Calculated properties

crystal; system; theory; remark; vertical level above valence band of monolayer MoS2 (charge +1 to 0) [eV]; relaxation energy after the vertical transition (charge +1 to 0) [eV]; mass-weighted displacement ΔQ between the charge states (+1/0) [amu^½ Å]
S_O near the interface of monolayer MoS2 capped with amorphous Al2O3; 3.6 Å into the amorphous Al2O3 from interface 1, at a site bonded to 3 Al; HSE06+D3(BJ); "one site in one model; a metastable level; not converged with the cell's size; this method missed its lab check; includes rebonding"; 2.09; 1.57; 4.3